DFT results

Q: What does r²SCAN+rVV10 give for the reaction SiH3CH3(g) → SiH3* + CH3* (dissociative adsorption; SiH3 goes to the Si rest atom and CH3 to the Si adatom) at an adatom and the nearest rest atom (bare Si and bare Si) on clean Si(111)-2×2 with adatoms (cell area 1.54 nm²) (remark: this method missed its lab check on barriers)?
A: The E_a (from the adsorbed state) is 1.17 eV, the relative energy of the TS (separated reactants = 0) is 0.83 eV, the energy barrier in the reverse direction is 2.86 eV and the overall barrier height, max(E_j − E_i) over all states i and later states j is 1.17 eV.

Q: What does HSE06-D3(BJ)//r²SCAN+rVV10 give for the reaction triazole → C2H2N3* + H* (by N-H scission, opening one of the surface's Si-O bonds; triazole = 1,2,4-triazole) on methylated amorphous SiO2 (a model of SiOCH), with 2.8 Si-CH3 and 1.4 OH per nm² (1.45 nm² cell) (remark: r2SCAN+rVV10 missed its lab check on barriers; one patch of a glass that a learned potential made; the slab may have a lower form)?
A: The E_a from the adsorbed state is 2.25 eV and the E_TS − E(separated reactants) is 1.21 eV.